First-principles data

A defect pair of Fe on the Ga site and Li on the Ga site in wurtzite gallium(III) nitride (charge 0, spin 5/2, about C1 symmetry, nucleus: Ga with 4 N at 1.93 to 1.95 Å, 4.51 Å from the atom with the most spin) was studied in DD-PBE0 on HSE06 geometries (remark: the ground state is unsure; may be spin-contaminated), where its nuclear quadrupole coupling constant (NQCC) of gallium-69 equals 13.2 MHz and its ∫(ρ↑ − ρ↓) dV over the atom's Voronoi cell equals -0.004 electrons.